Computed values

At the DFT (r2SCAN) level, the Hf-Ni compound Hf2Ni (I4/mcm) shows a phonon energy below which half of the resistivity at 77 K lies of 8.8 meV.